Formula, Space group, Case, Method, Remark, Result
diamond cubic Si, Fd-3m, "Cu on Si's site, charge +1, spin 1, about C3v symmetry, nucleus: Si with 4 Si at 2.36 Å, 7.7 Å from the atom with the most spin, mean of 6 alike", PBEsol on HSE06 geometries, the ground state is unsure; the isotropic part lacks core polarization, isotropic ²⁹Si hyperfine coupling a -2.00 MHz; axial ²⁹Si hyperfine coupling b (A∥ = a + 2b) -1.00 MHz
"H2O adsorbed on hydroxylated monoclinic HfO2(-111), with 2.3 terminal OH, 2.3 bridging OH and 2.3 H2O per nm²", -, "non-dissociative adsorption, θ = 0.76 nm⁻²", rev-vdW-DF2//r2SCAN+rVV10, not checked against measurements, adsorption energy (negative if bound) -0.92 eV
Ta₂N, P-31m, "interstitial fluorine (Fᵢ), P_F₂ = 1 bar, solid solution only, compounds not considered", r2SCAN+rVV10 on rescaled r2SCAN geometries, not checked against measurements, log10 of the solubility in F atoms per host atom (800 °C) -2.6
α-cristobalite SiO₂(101) with 4.9 Q³ silanols/nm², -, "Hf atom (in C10H10ClHf; bonded to Cl and 10 C, and to O of the surface) of the adsorbed product of the step O-H* + HfCp2Cl2 → O-Hf(C5H5)2Cl* + HCl, at a coverage of 0.61/nm²", r2SCAN ΔSCF on r2SCAN+rVV10 geometries, not checked against measurements; the product may have lower forms; less sure for a transition metal in a compound, core-level Hf 4f7/2 binding-energy shift (relative to Hf bonded to 2 Cl and 10 C in gaseous HfCp2Cl2) 0.14 eV; initial-state part of the Hf 4f7/2 shift (relative to Hf bonded to 2 Cl and 10 C in gaseous HfCp2Cl2) 0.64 eV; final-state (screening) part of the Hf 4f7/2 shift (relative to Hf bonded to 2 Cl and 10 C in gaseous HfCp2Cl2) -0.50 eV
adsorbate-free Ru (0001) facet, -, "C atom (bonded to H and 2 C, and to Ru of the surface; one of 2 alike) of intact adsorbed Mo(C6H6)2, at a coverage of 0.99/nm²", r2SCAN ΔSCF on r2SCAN+rVV10 geometries, "its lab check passed, but had no case like this; partly dissociated, with a bond stretched by over 18%; at best metastable, as a reacted form is lower", "core-level C 1s binding energy (from the Fermi level, calibrated to one measured line) 284.42 eV"
the reaction CH3NH* → CH3* + NH* on Mo(321), -, -, harmonic transition-state theory on rev-vdW-DF2, this method missed its lab check on barriers, "log10 of the forward rate constant in s⁻¹ (200 °C) -1.4; log10 of the forward rate constant in s⁻¹ (300 °C) 1.2; log10 of the forward rate constant in s⁻¹ (400 °C) 3.0; log10 of the backward rate constant in s⁻¹ (300 °C, per site at unit coverages) -8.1"
the gas-phase protolysis SiH2I2 + HCl → SiHClI2 + H2, -, -, PBE0-D3(BJ)//ωB97X-D3(BJ), -, reaction enthalpy at 298 K -75.2 kJ/mol
two-atom system of uncharged Zr and Pd in free space, -, "collision: head-on, energy: CM frame, electronic state: lowest found", scalar-relativistic LDA, not checked against measurements, distance of closest approach (at 1 eV) 1.701 Å; distance of closest approach (at 3 eV) 1.649 Å; distance of closest approach (at 10 eV) 1.528 Å; distance of closest approach (at 30 eV) 1.357 Å; distance of closest approach (at 100 eV) 1.125 Å; distance of closest approach (at 300 eV) 0.908 Å